When ZnZr2Se4 (space group Fd-3m) is calculated with r²SCAN, the bare intraband plasma frequency ħω_p is 2.84 eV, the lowest-energy plasmon is 1.49 eV, the width of the transparency window above the plasmon is 0.00 eV, the solar absorptance of an opaque sample is 62 %, the luminous transmittance T_lum for a 10 nm thin film is 65 % and the ⟨ε2^inter⟩ (800–2500 nm) is 7.5.
We ran r²SCAN on Sr(OH)2 (space group Pnma) and found that its conduction-band density-of-states effective mass is 0.47 mₑ, its effective density of states in the conduction band at room temperature is 8.1e+18 cm^-3, its gap to the next-higher conduction band is 1.26 eV, its hole eff. mass is 4.2 mₑ, its hole density-of-states effective mass is 7.2 mₑ and its effective density of states in the valence band at room temperature is 4.8e+20 cm^-3.